DFT (r2SCAN) run on CaTi₂O₄ (space group Cmcm) finished: enthalpy of formation = -3.23 eV per atom
DFT (r2SCAN) run on Ta2GaC MAX phase (space group P63/mmc) finished: enthalpy of formation = -0.58 eV per atom
r²SCAN+rVV10 run on In3AlGeSiAs4 (space group Pmn21) finished: enthalpy of formation = -0.31 eV per atom
hybrid DFT (HSE06) run on MgAlAsSe (space group Pmn2₁) finished: enthalpy of formation = -0.98 eV per atom
r²SCAN+U run on MnFe₂O₅ (space group Cc) finished: enthalpy of formation = -1.73 eV per atom
r²SCANh run on BaCaCd₂Sn₂P₄ (space group R3m) finished: enthalpy of formation = -0.65 eV per atom
r²SCAN+rVV10 run on Mg₂GeSiAs₄ (space group I4̄) finished: enthalpy of formation = -0.38 eV per atom
DFT (r2SCAN) run on 9R diamond (carbon) finished: enthalpy of formation = 0.13 eV per atom [experimental value: C (diamond, Fd-3m): formation enthalpy 1.895 kJ/mol, or 0.01964 eV/atom (298 K)]
DFT (r2SCAN) run on CuZn2AlTe4 (space group I-4) finished: enthalpy of formation = -0.49 eV per atom
DFT (r2SCAN) run on YTaRu₄SnGe (space group P4/mmm) finished: enthalpy of formation = -0.49 eV per atom
r²SCAN+rVV10 run on InSn₃As (space group Imm2) finished: enthalpy of formation = -0.10 eV per atom
DFT (r2SCAN) run on Mg2Pt3O8 (space group R3m) finished: enthalpy of formation = -1.31 eV per atom
r²SCANh run on K₂CdSnTeSeS₂ (space group P1) finished: enthalpy of formation = -0.97 eV per atom
DFT (r2SCAN) run on orthorhombic BIT (space group Aea2) finished: enthalpy of formation = -2.29 eV per atom
r²SCAN+rVV10 run on Na₂LuIn₃Te₆ (space group P3̄m1) finished: enthalpy of formation = -0.87 eV per atom
DFT (r2SCAN) run on TlGeTaO₅ (space group Pnma) finished: enthalpy of formation = -2.17 eV per atom